Simulation summary

RPA@r²SCAN gives Li3PS4 (I-42m) a heat of formation of -1.16 eV/atom.

MACE-MPA-0 (machine-learned potential) gives TaNb2P3 (I4_1md) an elastic constant C44 of 111.1 GPa, a Poisson's ratio (Hill) of 0.261, a longitudinal wave velocity of the polycrystalline aggregate of 6.664 km/s, a polycrystalline transverse sound velocity of 3.789 km/s and a Debye temperature (elastic) of 502.9 K.

DFT-PBEsol predicts that In6P5As (P-4m2) has an elastic constant C13 of 51.31 GPa, an elastic constant C33 of 91.66 GPa, an elastic constant C44 of 41.53 GPa, a Poisson's ratio (Hill) of 0.292, a theoretical Vickers hardness (Hv, empirical model) of 4.724 GPa and a longitudinal wave velocity of the polycrystalline aggregate of 4.655 km/s.

DFT-HSE06 predicts that CaCo2Si2 (I4/mmm) ((001) biaxial strain, ε = +1.2%) has a theoretical bandgap of 0.00 eV.

DFT-PBEsol predicts that BaSrSc2Se6 (Cm) has a bulk modulus B0 of 30 GPa.

r²SCAN+D3(BJ) gives 1T-TiS2 (P-3m1) (+3.6% shear strain between [1-100] and [11-20]) (remark: without LO-TO splitting) a highest Γ-point phonon frequency of 380 cm⁻¹.

DFT (LDA) gives Zr2S (P6_3/mmc) a DOS near EF (about ±0.2 eV) of 0.433 states/eV per atom.

DFT (LDA) gives Pd2InAl (Fm-3m) a heat of formation of -0.67 eV/atom.